At the r2SCAN meta-GGA level, the chlorine interstitial in TaTi₄N₄ (#87) shows a change of the cell's net moment with one Cl atom added of 0.00 μB.
At the r2SCAN meta-GGA level, interstitial Cl in HfNb3C4 (Pm-3m) shows a change of the cell's net moment with one Cl atom added of 0.00 μB.
According to r2SCAN meta-GGA, interstitial Cl in BaSrO2 (R-3m) has a change of the cell's net moment with one Cl atom added of 1 μB.
According to r2SCAN meta-GGA, interstitial Cl in V5C2 (C2/c) has a change of the cell's net moment with one Cl atom added of 0.00 μB.
According to r2SCAN meta-GGA, the chlorine interstitial in GaTi₂Zr₂C₃ (#194) has a change of the cell's net moment with one Cl atom added of 0.00 μB.
At the r2SCAN meta-GGA level, the chlorine interstitial in PdNiSi₂ (#11) shows a change of the cell's net moment with one Cl atom added of 0.00 μB.
At the r2SCAN+rVV10 level, the chlorine interstitial in HgSb₂ (#164) shows a change of the cell's net moment with one Cl atom added of 0.00 μB.